DFT results

formula  space group  method  remark  top zone-centre optical mode [cm^-1]
AlScSi$_{2}$O$_{7}$  No. 5  MACE-MPA-0 (machine-learned potential)  without LO-TO splitting  1053